DFT results

BaPdSnS₄ (I4/mcm) by r2SCAN -> E_form -1.1 eV atom⁻¹